Within LAK, interstitial O in a stack of amorphous HfO2 and amorphous SiO2 between TiN(001) electrodes with 1.7 more O per nm² (9.4 Å from the electrode's outer plane at interface 1 (with the amorphous HfO2) and 2.8 Å from the boundary between the oxides, in the amorphous HfO2, 8.6×10¹³ per cm²) (remark: one site in one model; includes another atom's leaving its site) is found to have a Bader charge transfer from defect to electrode, in electrons gained by the electrode of -0.96 and an oxygen Bader charge of -1.39 e.